Calculated properties

## w-AlN with 6.25% Hf and 2.08% compensating vacancies on the cation sublattice, (0001) film, ε<sub>xx</sub> = ε<sub>yy</sub> = -2%, single SQS cell (Al<sub>44</sub>Hf<sub>3</sub>N<sub>48</sub>), lowest unconstrained switching pathway found, 48 f.u. switched
LDA results
remark: not checked against measurements
switching barrier: 85.7 meV per formula unit

## zinc-blende ZnS, substitutional W impurity at the Zn site (WZn)
DD-RSH-CAM results
remark: spin-orbit coupling matters here, and is left out; less sure for a partly filled d or f shell; a charge may not be stable
transition level above valence band (+3/+2): 0.13 eV
transition level below conduction band (+3/+2): 3.96 eV